{"formula": "monoclinic Ag₂Tl₂GeTe₄", "sg": "P2/c", "xc": "vdW-DF-cx", "volume per atom [A^3/atom]": 29.5}
{"formula": "Ti3O2", "sg": "R-3c", "xc": "r²SCAN", "volume per atom [A^3/atom]": 11.1}